{"compound": "NiPrSi2", "space_group": "Cmcm, #63", "method": "r2SCAN", "E_f [eV/atom]": -0.83}
{"compound": "C14 Laves phase Mg2Dy", "method": "r2SCAN", "E_f [eV/atom]": -0.10}
{"compound": "TiCo6Ga5", "space_group": "Cmmm", "method": "r2SCAN", "E_f [eV/atom]": -0.29}
{"compound": "Rh5Ba6O16", "space_group": "Cmce, #64", "method": "r2SCAN", "E_f [eV/atom]": -1.96}
{"compound": "Ag4Zn", "space_group": "I4/mmm", "method": "r2SCAN", "E_f [eV/atom]": -0.01}
{"compound": "CaNiZn", "space_group": "Pnma", "method": "r2SCAN", "E_f [eV/atom]": -0.21}
{"compound": "LiGaTeS", "space_group": "Cc", "method": "r2SCAN", "E_f [eV/atom]": -0.94}
{"compound": "PdPtCuGa", "space_group": "Pmmm", "method": "r2SCAN", "E_f [eV/atom]": -0.50}